Simulation summary

Q: What does DFT (r2SCAN) give for YRuGe2 (space group Immm)?
A: The ε2 at 0.5 eV excluding the intraband (Drude) term is 53, the ε2 at 0.75 eV excluding the intraband (Drude) term is 32, the ε2 at 1 eV excluding the intraband (Drude) term is 27, the ε2 at 1.25 eV excluding the intraband (Drude) term is 23, the ε2 at 1.5 eV excluding the intraband (Drude) term is 18 and the ε2 at 2 eV excluding the intraband (Drude) term is 13.

Q: What does DFT (r2SCAN) give for hexagonal Y3Mg3Rh2Ir intermetallic (space group P-62m, no. 189)?
A: The ε2 at 0.5 eV excluding the intraband (Drude) term is 43, the ε2 at 0.75 eV excluding the intraband (Drude) term is 46, the ε2 at 1 eV excluding the intraband (Drude) term is 44, the ε2 at 1.25 eV excluding the intraband (Drude) term is 41, the ε2 at 1.5 eV excluding the intraband (Drude) term is 27 and the ε2 at 2 eV excluding the intraband (Drude) term is 20.

Q: What does DFT (r2SCAN) give for PdPtZn (space group Cmmm)?
A: The ε2 at 3 eV excluding the intraband (Drude) term is 9.6 and the ε2 at 5 eV excluding the intraband (Drude) term is 5.9.

Task: estimate the DFT (r2SCAN) result for tetragonal NbNiRhGa intermetallic (space group I-4m2, no. 119).
Answer: ε2 at 3 eV excluding the intraband (Drude) term 24 and ε2 at 5 eV excluding the intraband (Drude) term 11

Task: estimate the DFT (r2SCAN) result for rhombohedral SrY3Ir8 intermetallic (space group R3m, no. 160).
Answer: ε2 at 3 eV excluding the intraband (Drude) term 15 and ε2 at 5 eV excluding the intraband (Drude) term 5.6

Task: estimate the DFT (r2SCAN) result for La2Zn7In (space group P-4m2).
Answer: ε2 at 0.5 eV excluding the intraband (Drude) term 58, ε2 at 0.75 eV excluding the intraband (Drude) term 43, ε2 at 1 eV excluding the intraband (Drude) term 28, ε2 at 1.25 eV excluding the intraband (Drude) term 23, ε2 at 1.5 eV excluding the intraband (Drude) term 16 and ε2 at 2 eV excluding the intraband (Drude) term 19

Task: estimate the DFT (r2SCAN) result for monoclinic NiAu5Ga4 intermetallic (space group C2/m, no. 12).
Answer: ε2 at 0.5 eV excluding the intraband (Drude) term 101, ε2 at 0.75 eV excluding the intraband (Drude) term 69, ε2 at 1 eV excluding the intraband (Drude) term 44, ε2 at 1.25 eV excluding the intraband (Drude) term 35, ε2 at 1.5 eV excluding the intraband (Drude) term 29 and ε2 at 2 eV excluding the intraband (Drude) term 19

Q: What does DFT (r2SCAN) give for monoclinic Y2Ru2CP2 (space group C2/m, no. 12)?
A: The ε2 at 0.5 eV excluding the intraband (Drude) term is 23, the ε2 at 0.75 eV excluding the intraband (Drude) term is 24, the ε2 at 1 eV excluding the intraband (Drude) term is 25, the ε2 at 1.25 eV excluding the intraband (Drude) term is 23, the ε2 at 1.5 eV excluding the intraband (Drude) term is 22 and the ε2 at 2 eV excluding the intraband (Drude) term is 19.

Q: What does DFT (r2SCAN) give for tetragonal hafnium titanium zinc nitride HfTi2ZnN (space group P4/mmm, no. 123)?
A: The ε2 at 3 eV excluding the intraband (Drude) term is 16 and the ε2 at 5 eV excluding the intraband (Drude) term is 6.4.

Task: estimate the DFT (r2SCAN) result for orthorhombic dititanium carbide (space group Pbcn, no. 60).
Answer: ε2 at 0.5 eV excluding the intraband (Drude) term 64, ε2 at 0.75 eV excluding the intraband (Drude) term 45, ε2 at 1 eV excluding the intraband (Drude) term 29, ε2 at 1.25 eV excluding the intraband (Drude) term 21, ε2 at 1.5 eV excluding the intraband (Drude) term 20 and ε2 at 2 eV excluding the intraband (Drude) term 13

Task: estimate the DFT (r2SCAN) result for tetragonal barium nickel iridium phosphide BaNiIrP2 (space group I-4m2, no. 119).
Answer: ε2 at 0.5 eV excluding the intraband (Drude) term 40, ε2 at 0.75 eV excluding the intraband (Drude) term 29, ε2 at 1 eV excluding the intraband (Drude) term 19, ε2 at 1.25 eV excluding the intraband (Drude) term 12, ε2 at 1.5 eV excluding the intraband (Drude) term 10 and ε2 at 2 eV excluding the intraband (Drude) term 5.8

Task: estimate the DFT (r2SCAN) result for tetragonal Sc2Ni2Pd intermetallic (space group P4/mbm, no. 127).
Answer: ε2 at 0.5 eV excluding the intraband (Drude) term 73, ε2 at 0.75 eV excluding the intraband (Drude) term 49, ε2 at 1 eV excluding the intraband (Drude) term 34, ε2 at 1.25 eV excluding the intraband (Drude) term 30, ε2 at 1.5 eV excluding the intraband (Drude) term 31 and ε2 at 2 eV excluding the intraband (Drude) term 20

Q: What does DFT (r2SCAN) give for rhombohedral TaBe3 intermetallic (space group R-3m, no. 166)?
A: The ε2 at 0.5 eV excluding the intraband (Drude) term is 48, the ε2 at 0.75 eV excluding the intraband (Drude) term is 49, the ε2 at 1 eV excluding the intraband (Drude) term is 40, the ε2 at 1.25 eV excluding the intraband (Drude) term is 30, the ε2 at 1.5 eV excluding the intraband (Drude) term is 30 and the ε2 at 2 eV excluding the intraband (Drude) term is 20.

Task: estimate the DFT (r2SCAN) result for pyrite-type palladium diantimonide.
Answer: ε2 at 3 eV excluding the intraband (Drude) term 19 and ε2 at 5 eV excluding the intraband (Drude) term 5.7

Q: What does DFT (r2SCAN) give for cubic CaPd2Bi intermetallic (space group Fm-3m, no. 225)?
A: The ε2 at 0.5 eV excluding the intraband (Drude) term is 28, the ε2 at 0.75 eV excluding the intraband (Drude) term is 13, the ε2 at 1 eV excluding the intraband (Drude) term is 11, the ε2 at 1.25 eV excluding the intraband (Drude) term is 7.7, the ε2 at 1.5 eV excluding the intraband (Drude) term is 8.3 and the ε2 at 2 eV excluding the intraband (Drude) term is 26.

Q: What does DFT (r2SCAN) give for Li4RhPdTl2 (space group P-4m2)?
A: The ε2 at 3 eV excluding the intraband (Drude) term is 6.0 and the ε2 at 5 eV excluding the intraband (Drude) term is 3.7.

Q: What does DFT (r2SCAN) give for orthorhombic strontium palladium gold germanide Sr3Pd2Au2Ge4 (space group Immm, no. 71)?
A: The ε2 at 0.5 eV excluding the intraband (Drude) term is 33, the ε2 at 0.75 eV excluding the intraband (Drude) term is 24, the ε2 at 1 eV excluding the intraband (Drude) term is 24, the ε2 at 1.25 eV excluding the intraband (Drude) term is 26, the ε2 at 1.5 eV excluding the intraband (Drude) term is 22 and the ε2 at 2 eV excluding the intraband (Drude) term is 9.9.

Q: What does r2SCAN+rVV10 give for orthorhombic Ba3SiBr2 (space group Immm, no. 71)?
A: The ε2 at 3 eV excluding the intraband (Drude) term is 4.3 and the ε2 at 5 eV excluding the intraband (Drude) term is 4.6.

Task: estimate the DFT (r2SCAN) result for Mg2RuSi2 (space group C2/m).
Answer: ε2 at 0.5 eV excluding the intraband (Drude) term 72, ε2 at 0.75 eV excluding the intraband (Drude) term 40, ε2 at 1 eV excluding the intraband (Drude) term 25, ε2 at 1.25 eV excluding the intraband (Drude) term 20, ε2 at 1.5 eV excluding the intraband (Drude) term 17 and ε2 at 2 eV excluding the intraband (Drude) term 15

Task: estimate the DFT (r2SCAN) result for tetragonal Hf2ZrPd3 intermetallic (space group P4/mmm, no. 123).
Answer: ε2 at 0.5 eV excluding the intraband (Drude) term 84, ε2 at 0.75 eV excluding the intraband (Drude) term 64, ε2 at 1 eV excluding the intraband (Drude) term 35, ε2 at 1.25 eV excluding the intraband (Drude) term 23, ε2 at 1.5 eV excluding the intraband (Drude) term 15 and ε2 at 2 eV excluding the intraband (Drude) term 11

Task: estimate the DFT (r2SCAN) result for trigonal Mg2Pt3Zn intermetallic (space group P-3m1, no. 164).
Answer: ε2 at 0.5 eV excluding the intraband (Drude) term 41, ε2 at 0.75 eV excluding the intraband (Drude) term 23, ε2 at 1 eV excluding the intraband (Drude) term 16, ε2 at 1.25 eV excluding the intraband (Drude) term 15, ε2 at 1.5 eV excluding the intraband (Drude) term 16 and ε2 at 2 eV excluding the intraband (Drude) term 13

Q: What does DFT (r2SCAN) give for tetragonal Ta2NbV intermetallic (space group P4/mmm, no. 123)?
A: The ε2 at 0.5 eV excluding the intraband (Drude) term is 95, the ε2 at 0.75 eV excluding the intraband (Drude) term is 97, the ε2 at 1 eV excluding the intraband (Drude) term is 45, the ε2 at 1.25 eV excluding the intraband (Drude) term is 26, the ε2 at 1.5 eV excluding the intraband (Drude) term is 19 and the ε2 at 2 eV excluding the intraband (Drude) term is 17.

Task: estimate the DFT (r2SCAN) result for rhombohedral lanthanum zirconium sulfide LaZr4S8 (space group R-3m, no. 166).
Answer: ε2 at 0.5 eV excluding the intraband (Drude) term 17, ε2 at 0.75 eV excluding the intraband (Drude) term 4.9, ε2 at 1 eV excluding the intraband (Drude) term 0.98, ε2 at 1.25 eV excluding the intraband (Drude) term 0.35, ε2 at 1.5 eV excluding the intraband (Drude) term 0.24 and ε2 at 2 eV excluding the intraband (Drude) term 0.47

Q: What does DFT (r2SCAN) give for Ti5Ga2C3 (space group R-3m)?
A: The ε2 at 3 eV excluding the intraband (Drude) term is 15 and the ε2 at 5 eV excluding the intraband (Drude) term is 12.

Q: What does DFT (r2SCAN) give for tetragonal hafnium iron silicide HfFe2Si2 (space group I4/mmm, no. 139)?
A: The ε2 at 3 eV excluding the intraband (Drude) term is 13 and the ε2 at 5 eV excluding the intraband (Drude) term is 9.2.

Task: estimate the DFT (r2SCAN) result for tetragonal MgHfCu2 intermetallic (space group P4/mmm, no. 123).
Answer: ε2 at 3 eV excluding the intraband (Drude) term 8.1 and ε2 at 5 eV excluding the intraband (Drude) term 8.2

Q: What does DFT (r2SCAN) give for monoclinic Sr3Ag2Sn4 intermetallic (space group C2/m, no. 12)?
A: The ε2 at 0.5 eV excluding the intraband (Drude) term is 23, the ε2 at 0.75 eV excluding the intraband (Drude) term is 23, the ε2 at 1 eV excluding the intraband (Drude) term is 14, the ε2 at 1.25 eV excluding the intraband (Drude) term is 16, the ε2 at 1.5 eV excluding the intraband (Drude) term is 14 and the ε2 at 2 eV excluding the intraband (Drude) term is 12.

Task: estimate the DFT (r2SCAN) result for hexagonal Ba2Mg6Ga3 intermetallic (space group P-62m, no. 189).
Answer: ε2 at 3 eV excluding the intraband (Drude) term 11 and ε2 at 5 eV excluding the intraband (Drude) term 2.8

Q: What does DFT (r2SCAN) give for Y4PtPSe2 (space group P2/m)?
A: The ε2 at 3 eV excluding the intraband (Drude) term is 8.1 and the ε2 at 5 eV excluding the intraband (Drude) term is 7.9.

Task: estimate the DFT (r2SCAN) result for NdHg (space group Pm-3m).
Answer: ε2 at 0.5 eV excluding the intraband (Drude) term 25, ε2 at 0.75 eV excluding the intraband (Drude) term 29, ε2 at 1 eV excluding the intraband (Drude) term 37, ε2 at 1.25 eV excluding the intraband (Drude) term 29, ε2 at 1.5 eV excluding the intraband (Drude) term 21 and ε2 at 2 eV excluding the intraband (Drude) term 17

Task: estimate the DFT (r2SCAN) result for Ir3PdSi4 (space group Pm).
Answer: ε2 at 0.5 eV excluding the intraband (Drude) term 12, ε2 at 0.75 eV excluding the intraband (Drude) term 7.7, ε2 at 1 eV excluding the intraband (Drude) term 8.0, ε2 at 1.25 eV excluding the intraband (Drude) term 8.4, ε2 at 1.5 eV excluding the intraband (Drude) term 8.7 and ε2 at 2 eV excluding the intraband (Drude) term 13

Task: estimate the DFT (r2SCAN) result for orthorhombic lanthanum aluminum germanide La3Al9Ge2 (space group Immm, no. 71).
Answer: ε2 at 3 eV excluding the intraband (Drude) term 17 and ε2 at 5 eV excluding the intraband (Drude) term 6.4